wurtzite Al0.67Sc0.33N carrying Ca on the cation sublattice at 8.33% site occupancy and O on the anion sublattice at 8.33% site occupancy, stress-free, one quasi-random Al28Sc16Ca4N44O4 cell by r2SCAN+rVV10 -> (Z*11 + Z*22)/2 of Al, mean, with axis 3 along c 2.64 e, mean Z*33 of Al (3 ∥ c) 2.72 e, (Z*11 + Z*22)/2 of Sc, mean, with axis 3 along c 3.01 e, mean Z*33 of Sc (3 ∥ c) 3.21 e, (Z*11 + Z*22)/2 of Ca, mean, with axis 3 along c 2.29 e, mean Z*33 of Ca (3 ∥ c) 2.38 e
wurtzite AlN:Zr with 6.25% cation-site substitution and 2.08% of cation sites vacant for charge compensation, (0001) film at 0% biaxial strain, one quasi-random Al44Zr3N48 cell by r2SCAN+rVV10 -> (Z*11 + Z*22)/2 of Al, mean, with axis 3 along c 2.57 e, mean Z*33 of Al (3 ∥ c) 2.73 e, (Z*11 + Z*22)/2 of Zr, mean, with axis 3 along c 3.72 e, mean Z*33 of Zr (3 ∥ c) 4.24 e, (Z*11 + Z*22)/2 of N, mean, with axis 3 along c -2.59 e, mean Z*33 of N (3 ∥ c) -2.77 e